Task: estimate the r2SCAN+rVV10 result for the (001) surface of α-Sr2VO4 [I4/mmm] (18.9 Å film).
Answer: net magnetic moment 0.1 μB per atom

Q: What does LDA give for a Co1 Pd1(100) slab [Pmmn] (7.9 Å film)?
A: The net magnetic moment is 1.1 μB per atom.